r2SCAN and r2SCAN+rVV10 gives K2PdBr4 (P4/mmm) a clamped-ion dielectric permittivity ε(∞) of 3.07, a lattice contribution to the permittivity ε_latt of 1.90, a refractive index n of 1.75, a double refraction of 0.227, a sub-bandgap reflectance of 0.075 and an electronic polarisability of 22.2 Å³ per formula unit.
r2SCAN meta-GGA gives intermetallic Ba3Sn2 (P43212) a maximum phonon frequency of 143 cm^-1, a mean phonon frequency of 77 cm^-1, a Debye temperature θD from the average phonon frequency of 147 K, a width of the largest phonon bandgap of 25 cm^-1, a vibrational zero-point energy of 14.2 meV/atom and a specific isochoric heat capacity cv at T = 298 K of 0.190 J/g·K.